Calculated properties

Pd2Au3In3 (P31m), Cd substituting for Au, 1 in 9
functional: vdW-DF2
remark: doubtful
density of states within about 0.4 eV of the Fermi level: 0.359 states/eV per atom

orthorhombic Cu₂HgSiS₄ (Pmn2₁), substitutional beryllium impurity at the silicon site, 1-in-4 replacement
functional: r²SCAN
lattice constant a: 7.567 Å
lattice constant b: 6.429 Å
lattice constant c: 6.264 Å
mean distance from the doped site to its 4 nearest neighbours: 2.104 Å
change in volume per atom: -0.869 %

triclinic TlInAs₂P₄Se₁₂ (P1)
functional: MACE-MPA-0 (machine-learned potential)
bulk modulus: 6 GPa

tetragonal Mn₂AlSi (P4/mmm)
functional: r²SCAN+rVV10
magnetic moment: 0.68 μB per atom

Co2Ge (Pnma)
functional: PBEsol+DMFT
largest lasting moment of a d shell in the paramagnet: 0.383 μB
largest instantaneous moment of a d shell: 1.452 μB
mass enhancement of the quasiparticles: 1.708

tetragonal Ti₂IrCo₂NiAl₂ (P-4m2)
functional: r²SCAN
lattice constant a: 4.195 Å
lattice constant c: 5.929 Å
density: 8.250 g/cm³
mean distance to the nearest neighbour: 2.559 Å
mean distance from Ni to its 8 nearest neighbours: 2.552 Å

trigonal Ga₇AlTe₄Se₄ (P3m1), substitutional germanium impurity at the gallium site (site 5 of 7), 1-in-21 replacement
functional: CAM-B3LYP
computed widest gap near the Fermi level: 1.399 eV
computed gap between filled and empty levels: 0.604 eV
largest spin moment on one atom: 0.083 μB

rhombohedral SrRhF₆ (R-3m), neutral fluorine interstitial, pure-element reservoirs, 24-atom supercell
functional: r²SCAN
remark: doubtful: the reference from which the result counts may be unsound
formation energy: 0.43 eV

trigonal Mg₃Y₃Ir₂Zn (P31m), neutral yttrium vacancy defect, pure-element reservoirs, 27-atom supercell
functional: PBEsol
formation energy: 1.65 eV

Sn3Ge4 (Cm), neutral Sn vacancy (site 1 of 6), 42-atom cell, Ge-rich
functional: PBEsol
remark: doubtful: it relaxed to a cell whose proportions differ from the given one's by over 8%
formation energy: 0.60 eV

MnFe3Ni2 (C2/m), (001) surface, 10.4 Å film
functional: r²SCAN
remark: doubtful
work function: 4.58 eV

Y4FeGe8 (Pmm2), Si substituting for Ge (site 1 of 8), 1 in 16
functional: r²SCAN
lattice constant a: 3.967 Å
lattice constant b: 4.121 Å
lattice constant c: 16.28 Å
mean distance from the doped site to its 8 nearest neighbours: 2.964 Å
change in volume per atom: -0.347 %